PBEsol predicts that Co2Cu5 (Immm) has a lowest zone-centre optic mode frequency (negative when imaginary) of 68.40 1/cm.
rev-vdW-DF2 predicts that Na2PtI6 (R-3, rhombohedral) has a lowest zone-centre optic mode frequency (negative when imaginary) of 34.81 1/cm.
PET-OMAD-S (machine-learned potential) predicts that Ba2YS3 (P-3m1) has a lowest zone-centre optic mode frequency (negative when imaginary) of 78.55 1/cm.
SevenNet-l3i5 (machine-learned potential) predicts that LaPbSbO6 (P312, trigonal) has a lowest zone-centre optic mode frequency (negative when imaginary) of 83.01 1/cm.
rVV10 gives Sn2PtS5Se (Cm, monoclinic) a lowest zone-centre optic mode frequency (negative when imaginary) of 61.04 1/cm.
PET-OMAD-S (machine-learned potential) gives Ba6PtS5 (C2/m, monoclinic) a lowest zone-centre optic mode frequency (negative when imaginary) of 55.92 1/cm.
PBEsol gives YCu4Zn2 (I4/mmm) a lowest zone-centre optic mode frequency (negative when imaginary) of 102.1 1/cm.
PBEsol predicts that HgZn4STe4 (Imm2, orthorhombic) has a lowest zone-centre optic mode frequency (negative when imaginary) of 29.32 1/cm.